Computed values

At the DFT-PBEsol level, Ru2Mo3N5 (P-6m2, hexagonal) shows an enthalpy of formation of -0.07 eV atom⁻¹. According to DFT-HSE06, L12 FePt3 (Pm-3m, cubic) (-1.6% equibiaxial strain in (001)) (remark: not the ground state) has a net magnetization of 1.32 μB/atom. Experimentally, unstrained FePt3 (disordered fcc, Fm-3m) has a saturation moment per atom of 1 μB (disordered by cold working, low temperature). According to DD-RSH-CAM, ordered Ge0.5Si0.5C (P-6m2, hexagonal) (under 4.5 GPa) has a calculated band gap of 1.84 eV. At the SevenNet-0 (machine-learned potential) level, KScTi2O6 (Imm2, orthorhombic) shows an atomic volume of 11.4 Å³ per atom.